Calculated properties

Within BLYP, the (001) surface of MnIr4 (I4/m) (3.8 Å film) (remark: not the ground state) is found to have a work function of 4.51 eV.

Pb incorporated on the Sb sublattice (5-fold site) in Cu₂LaSb₂ (Cmme) (on 1 of 12 sublattice sites) was studied in GGA-PBEsol, where its ΔE_sub equals 0.70 eV.

Ni₃RhSi₂ (Pmc2₁) was studied in GGA-PBEsol (remark: without LO-TO splitting), where its highest optical phonon frequency at Γ equals 451 cm-1.

CaIn₈Y₃ (R3m) was studied in MACE-MPA-0 (machine-learned potential), where its enthalpy of formation equals -0.34 eV per atom.

AuMoZr₂ (P4/mmm) was studied in LDA (VWN), where its density of electronic states g(E) within roughly 0.2 eV on either side of the Fermi level equals 0.813 states/eV per atom and its ⟨v_F⟩ equals 3.904 10⁵ m/s.

Within r²SCAN, the Co₂ErSi₂ (1 0 0) surface (I4/mmm) (film 3.8 angstroms in thickness) (remark: doubtful: it includes the strain energy of another functional's geometry) is found to have an E_surf of 1.86 J m⁻².

A neutral Rb vacancy (site 2 of 2) in Rb4KI5 (Immm) (30-atom cell) was studied in HSE, where its theoretical largest energy gap near the Fermi level equals 4.726 eV, its theoretical HOMO-LUMO energy gap ΔE_HL equals 0.000 eV, its M_tot per cell equals 1 μ_B and its highest spin magnetic moment among all atomic sites equals 0.154 μ_B.

A neutral Al vacancy (site 1 of 2) in InAl3N4 (Amm2) (32-atom cell) was studied in HLE17, where its M_tot per cell equals 3.003 μ_B and its highest spin magnetic moment among all atomic sites equals 0.600 μ_B.